DFT results

Sb2Se2Te in R3m, point defect Ni(Sb) (next to 3 Se and 3 Te), site fraction 1/14 | PBEsol+DMFT | largest long-lived d-shell local moment in the paramagnetic state: 0.612 μ_B | max. d-shell μ_inst: 1.033 μ_B